Computed values

Crystal & Space group & Case & Method & Remark & Result \\
\hline
hydroxylated α-Al$_{2}$O$_{3}$(0001) surface with 15.3 bridging OH groups per nm² & - & O atom (in C4FeO4; bonded to C; 3.8 Å above the adsorbate-free surface's top heavy atom; one of 2 alike) of the adsorbed product of the step Fe(CO)5 → Fe(CO)4* + CO, adsorbed at a surface density of 0.73 × 10¹⁴ per cm² & r2SCAN ΔSCF on r2SCAN+rVV10 geometries & not checked against measurements; the product may have lower forms & initial-state O 1s core-level shift vs. O bonded to C in gas-phase Fe(CO)$_{5}$, averaged over 5 such atoms -1.75 eV \\
non-crystalline Ga$_{2}$O$_{3}$ & - & Ga atom (bonded to 6 O at 1.90 to 2.18 Å), quenched sample no. 8, free of defects & DFT (r2SCAN) & such values missed their lab check; a learned potential made the glass & ⁷¹Ga quadrupole coupling constant (C_Q) 17.7 MHz; asymmetry parameter of the nuclear quadrupole interaction 0.45 \\
subsurface Si_i in CuAl$_{2}$(001) (θ phase, Al termination) & - & 1.4 × 10¹⁴ Si atoms/cm², most stable position in the 2.15–5 Å depth range & rev-vdW-DF2 & this method missed its lab check on pure metals; metastable, as a structure with a displaced host atom lies lower & absorption energy (Si taken from solid Si, negative if exothermic) 1.81 eV; energy relative to adsorbed Si 1.77 eV \\
clean silicon (100) surface with p(2×2) dimer buckling & - & band of the antisymmetric C-H stretch of CH3 bonded to N (the higher in wavenumber of 2 such; 2 modes per cell) at the reacting site after the step SiMe3(NMe2) → SiMe3* + NMe2*, simulation cell of 1.2 nm² & r2SCAN+rVV10 & not checked against measurements; the product may have lower forms & IR band intensity per simulation cell (electric field along the surface normal) 11 km/mol \\
amorphous ternary oxide containing indium and zinc in a mole ratio of 2 to 1 & - & Zn atom (bonded to 4 O at 1.89 to 2.02 Å), quenched sample no. 4, free of defects & HSE06 on r2SCAN geometries & such values missed their lab check; a learned potential made the glass & ⁶⁷Zn NQCC (C_Q) 21.8 MHz \\
OH-terminated α-cristobalite SiO$_{2}$(101), 4.9 single SiOH/nm² & - & reaction O-Mn(iPr-amd)* + H2O + H2O → O-Mn(OH)* + HiPr-amd + H2O (co-reactant's ligand exchange; following O-H* + Mn(iPr-amd)2 → O-Mn(iPr-amd)* + HiPr-amd; the grafted Mn is bonded to one O and one OH of the surface; iPr-amd = N,N'-diisopropylacetamidinato), surface supercell of 1.63 nm² & transition-state theory on RPBE//r2SCAN+rVV10 & r2SCAN+rVV10 missed its lab check on barriers; a barrierless path may exist; a lower path may exist & lg(k/s⁻¹), adsorbed state → TS, at 100 °C 9.8; lg(k/s⁻¹), adsorbed state → TS, at 200 °C 10.2; lg(k/s⁻¹), adsorbed state → TS, at 300 °C 10.4; lg(k/s⁻¹), adsorbed state → TS, at 400 °C 10.6 \\
tungsten substituting for Si at the coincidence-matched interface of Si-terminated CoSi$_{2}$(111) and two sheets of graphene & - & a single solute atom per 1.10 nm², 3:7 in-plane cell ratio, misoriented by 10.9°, graphene strained 0.1%/0.1% & RPBE+D4 & not checked against measurements; an idealized interface, with no sites tried inside the graphene & segregation energy at the most stable site, relative to a substitutional site in bulk CoSi$_{2}$ (negative = favorable segregation) -0.25 eV \\
($\bar{1}$11) face of β-ZrF$_{4}$ & - & reaction Zr(C2H5)3* + F* + Zn(C2H5)2(g) → Zr(C2H5)4* + ZnF(C2H5)(g) at a top Zr atom (originally bonded to 6 F), cell area 1.80 nm² & ωB97M-V//r2SCAN+rVV10 & not checked against measurements & ΔE$_{rxn}$ for the ligand-uptake step 1.58 eV \\
amorphous In-Ga-Zn oxide (In:Ga:Zn = 2:1:1) & - & Ga atom (with a share of the trapped electrons; neighbours O at 1.84, 1.96 and 2.04 Å; nearest metal In at 2.66 Å; 1.62 Å from the defect) at an O vacancy with one H 3.4 Å away (charge -1; as H on metal; the missing O was bonded to 3 In and 1 Zn; the metals nearest to the vacant site are Ga at 1.6 Å, In at 1.7 Å, In at 2.4 Å, Zn at 3.0 Å and In at 3.6 Å) & HSE06 on r2SCAN geometries & such values missed their lab check; a learned potential made the glass; metals trap two of the electrons, and in HSE06 such forms are almost never as stable as charge +1 & ⁷¹Ga quadrupole coupling constant (C_Q) -26.5 MHz; asymmetry parameter of the nuclear quadrupole interaction 0.78 \\
a regular Zn-O bond near the interface of amorphous Al2O3 on ZnO(11-20) & - & 0.1 Å into the ZnO from interface 1, total charge 0, reaction: Zn-O + H2 → Zn-H + H-O & r2SCAN+rVV10 & one path at one site in one model; the reactants have a lower arrangement; not checked against measurements & E$_{IS}$ relative to neutral site + H$_{2}$(g) 2.18 eV \\
gaseous Cu(thd)2 & - & name: bis(2,2,6,6-tetramethyl-3,5-heptanedionato)copper & binary-encounter-Bethe (BEB) theory on Hartree-Fock orbitals with an ωB97M-V threshold & not checked against measurements & total electron-impact ionization cross section at 70 eV 58.7 Å²; total electron-impact ionization cross section at 100 eV 58.4 Å²; total electron-impact ionization cross section at 200 eV 47.9 Å²; total electron-impact ionization cross section at 500 eV 29.0 Å²; total electron-impact ionization cross section at 1000 eV 17.8 Å² \\
Pd(001)/P4mm-PbZr$_{0.5}$Ti$_{0.5}$O$_{3}$(001)/Pd(001) junction in short circuit & - & 17 cation planes, (Zr,Ti)O$_{2}$-terminated ordered alloy, face-centred cubic Pd strained to fit the film, abrupt monodomain & LDA on r2SCAN+rVV10 geometries & the same calculation in r2SCAN+rVV10 missed its lab check; sensitive to spin; includes any change in the interface's bonding & ferroelectric modulation of the electron barrier height (polarisation away from minus towards the electrode) 1.09 eV \\
hafnia & Pca2$_{1}$ & nitrogen at the oxygen position next to nitrogen at the oxygen position, charge +3, spin 1/2, on the O site with 3 Hf at a mean 2.10 Å and the O site with 4 Hf at a mean 2.18 Å, about C1 symmetry, nucleus: O with 3 Hf at 2.02 to 2.10 Å, 2.87 Å from the atom with the most spin & PBEsol on HSE06 geometries & the electron may be partly the host's own; the sign means little, as η is near 1 & ¹⁷O quadrupolar coupling constant C$_{Q}$ 0.93 MHz \\
H_i defect in amorphous In-Ga oxide, cation ratio In:Ga = 2:1 & - & site average & DD-PBE0 + transition-state theory with r2SCAN prefactors & a learned potential made the glass; not checked against measurements; only 9 of 32 sites gave a value; in r2SCAN it would probably ionise first at some sites; a larger cell would probably lower r2SCAN's barrier at most sites & order of magnitude (log10) of the per-second rate of the lowest-barrier hop from H on metal to hydroxyl at 100 °C, charge -1 -2.2; order of magnitude (log10) of the per-second rate of the lowest-barrier hop from H on metal to hydroxyl at 250 °C, charge -1 2.3 \\
gas-phase proton-transfer reaction GeCl$_{3}$I + HI → GeCl$_{2}$I$_{2}$ + HCl & - & - & ωB97X-D3(BJ) & - & d(Ge–I) of the new bond in the first product 2.45 Å; Mayer bond order of the new Ge-I bond in the first product 1.09; Hirshfeld charge q(Ge) in the first product 0.31 e; length of the newly formed H–Cl bond in the second product 1.28 Å; Mayer bond order (MBO) of the newly formed H–Cl bond in the second product 0.99 \\
amorphous In-Ga-Zn oxide (In:Ga:Zn = 4:2:3) & - & O atom (neighbours Ga at 1.85 Å (which has 5 O), Zn at 1.89 Å (4 O), Ga at 1.89 Å (4 O)), defect-free, quenched sample 6, 1 eV broadening, energy scale calibrated to ZnO's measured peak & LAK with a full core hole on r2SCAN geometries & such values missed their lab check; a learned potential made the glass & onset energy of the oxygen K-edge NEXAFS spectrum at the 0.25 Mb level 532.58 eV; E$_{centroid}$ (O K-edge XAS, 528–548 eV) 538.63 eV; X-ray absorption peak energy E$_{p}$ (O K edge, 1st of 2 peaks) 535.0 eV; energy position of oxygen K-edge XANES peak 2 of 2 538.2 eV \\
one O atom on free-standing graphene with a trivacancy & - & - & HSE06-D3(BJ) on r2SCAN+rVV10 geometries & barely checked against measurements & energy required to remove the atom from its most stable site to the free-atom state 7.56 eV; deepest-site energy with respect to half an O$_{2}$ molecule -4.88 eV; energy of the most stable site referenced to the pristine-sheet adatom -5.96 eV \\
adsorbed ruthenium cluster of 4 atoms on clean monoclinic WO$_{3}$(001) & - & lowest-energy isomer identified, without surface reaction & r2SCAN+rVV10 & this method missed its lab check; the flat form isn't level & energy released per atom when isolated adatoms aggregate into the cluster (positive if exothermic) 0.77 eV; E$_{f}$/atom, referenced to the bulk metal 2.30 eV; E$_{b}$ = (E$_{slab}$ + n E$_{atom}$ − E$_{cluster}$/slab)/n 4.37 eV; reaction energy for dissociation into adsorbed fragments of 2 and 2 atoms 1.75 eV \\
β-Si3N4(0001) with 6.0 NH2 and 6.0 NH per nm² & - & band of the symmetric Si-N stretch of N bonded to Hf and two Si (mixed with the Si-N stretch of NH bonded to Hf and Si; one mode per cell) at the reacting site after the step N-H* + N-Hf(NH2)3* → (N)2Hf(NH2)2* + NH3 (earlier: HfCl4 binds at N-H and loses Cl as HCl, then NH3 replaces the grafted group's Cl with NH2, releasing HCl (three times)), 1.5 nm² cell & rev-vdW-DF2 & not checked against measurements; the product may have lower forms & IR band intensity per simulation cell (electric field along the surface normal) 3.8 km/mol \\
entrance-channel complex of the gas-phase Al(C$_{2}$H$_{5}$)$_{3}$ + CH$_{3}$SH → Al(C$_{2}$H$_{5}$)$_{2}$(CH$_{3}$S) + C$_{2}$H$_{6}$ protolysis & - & 2S+1 = 1 & r2SCAN-D4//ωB97X-D3(BJ) & not checked against measurements & ΔH(298 K) relative to separated reactants -63.4 kJ mol⁻¹ \\
oxygen vacancy near the Al$_{2}$SiO$_{5}$/GaN(0001) interface & - & a-Al$_{2}$SiO$_{5}$/GaN(000$\bar{1}$) N-face, interface 2, 4.8 Å into the a-Al$_{2}$SiO$_{5}$, site bonded to 3 Al, E$_{F}$ = E$_{VBM}$(GaN), O$_{2}$ molecule reference & hybrid DFT (HSE06) & one site in one model; not checked against measurements & defect formation energy in charge state +1 3.17 eV \\
amorphous In-Ga-Zn oxide (In:Ga:Zn = 2:3:1) & - & O atom (neighbours Ga at 1.89 Å (which has 5 O), In at 2.12 Å (5 O), In at 2.34 Å (6 O), In at 2.42 Å (4 O); 2.52 Å from the defect) at an O vacancy (charge 0; the missing O was bonded to 2 In, 1 Ga and 1 Zn; nearest metals In at 1.9 Å, Ga at 2.2 Å, Zn at 2.4 Å, In at 2.8 Å and Ga at 3.5 Å) & r2SCAN ΔSCF & not checked against measurements; a learned potential made the glass & ΔBE(O 1s) relative to the O mean in the defect-free film 0.13 eV \\
As dangling-bond centre with one As, one Ga and one In neighbour near the interface of Al$_{2}$O$_{3}$ and As-terminated In$_{0.5}$Ga$_{0.5}$As(001) & - & 1.4 Å into the In0.5Ga0.5As from interface 2, the lower As-terminated (001) face of In0.5Ga0.5As against Al2O3, total charge 0, reaction: among the atoms of As• + H2S, a step that forms As-S & LC-ωPBE & one path at one site in one model; the start was held apart, and is no minimum; not checked against measurements & total-energy change from initial to final state -0.18 eV \\
Si3Ge (P-4m2) with Be on 6.25% of the Ge sites (7.5×10²⁰ cm⁻³) & - & ordered alloy, periodic array of neutral dopants, at the undoped r2SCAN lattice, no spin-orbit coupling & LAK on r2SCAN geometries & not checked against measurements & host-core-aligned shift of the valence band maximum (VBM) with doping 0.196 eV; VBM spectral weight 94 %; percentage contribution of beryllium to the valence band maximum (VBM) 4.1 %; host-core-aligned shift of the conduction band minimum (CBM) with doping 0.118 eV; Bloch character retained by the conduction band edge 94 %; fraction of the conduction band edge state on beryllium 0.6 % \\
Pt(CH3)2(CO)2 adsorbed on Si-terminated PtSi(011) (axes b < a < c) precovered with 2.5 H per nm² & - & 1.58 nm² cell & RPBE//rev-vdW-DF2 & the same calculation in rev-vdW-DF2 missed its lab check on clean surfaces; it may split as it lands & E$_{ad}$ (negative = bound) -0.20 eV; shift in adsorption energy vs. the clean surface (positive if weaker) 0.00 eV \\
paratellurite (tellurium dioxide) & - & palladium at the tellurium position & r2SCAN with HSE06 band edges & less sure for a partly filled d or f shell; a charge may not be stable; the carriers may be the host's own; the host's gap may be too narrow & transition level ε(3-/4-) measured from the VBM 3.94 eV; transition level ε(3-/4-) measured down from the CBM 0.23 eV \\
the reaction MoF5* → MoF4* + F* on Si-terminated Mo3Si(110) precovered with 14.8 F per nm² & - & 1.35 nm² cell & r2SCAN+rVV10//rev-vdW-DF2 & the same calculation in rev-vdW-DF2 missed its lab check on clean surfaces' barriers; the layer has a lower arrangement that the search missed; the surface itself rearranges; the layer rearranges into a higher form than its reference, and a lower one may exist; may include a further rebuilding of the surface; only an estimate, as no saddle converged; it binds differently on the clean surface & coverage-induced shift of the transition-state energy from its clean-surface value, both relative to the gas phase 3.18 eV \\
the gas-phase dissociative electron attachment e⁻ + TiCl4(thf) → TiCl3(thf)⁻ + Cl & - & thf: tetrahydrofuran & r2SCAN-D4//ωB97X-D3(BJ) & not checked against measurements & E$_{th}$ (thermochemical, 0 K) 2.41 eV \\
MgAl2O4 & Fd-3m & (311) surface, spinel structure, 14.6 Å slab, relaxed in the 1×1 cell, a cut that shares one atomic plane's atoms between the two sides, with O outermost on both sides & DFT (r2SCAN) & may depend on the slab's thickness; may be a surface state & lowest of the 2 distinct vacuum-referenced ionization energies 2.78 eV; ionization potential, higher of its 2 distinct values 6.70 eV \\
amorphous ternary oxide containing indium and zinc in a mole ratio of 5 to 1 & - & In atom (bonded to 6 O at 2.07 to 2.58 Å), quenched sample no. 4, free of defects & HSE06 on r2SCAN geometries & such values missed their lab check, which had only other elements; a learned potential made the glass & ¹¹⁵In NMR quadrupolar coupling parameter C_Q 169 MHz \\
CdTe (F-43m) with Sb on 6.25% of the Te sites (9.0×10²⁰ cm⁻³) & - & periodic array of neutral dopants, at the undoped r2SCAN+rVV10 lattice, no spin-orbit coupling & TASK on r2SCAN geometries & the same calculation in HSE06 missed its lab check & energy upshift ΔE of the fundamental absorption edge 0.166 eV \\
amorphous ternary oxide containing gallium and zinc in a mole ratio of 1 to 1 & - & O atom (neighbours Ga at 1.83 Å (which has 4 O), Ga at 1.85 Å (4 O), Zn at 2.05 Å (4 O)), quenched sample no. 3, free of defects & r2SCAN ΔSCF & not checked against measurements; a learned potential made the glass & ΔBE(O 1s) relative to the O mean in the defect-free film -0.13 eV \\